First-principles data

We ran RPBE//rev-vdW-DF2 on the reaction Ti(N(CH3)2)3* → Ti(N(CH3)2)2* + N(CH3)2* on Si-terminated C54-TiSi2(111) (remark: no saddle, as the path falls straight to the products) and found that its maximum energy along the proposed reaction path, relative to the adsorbed reactant is 0.33 eV.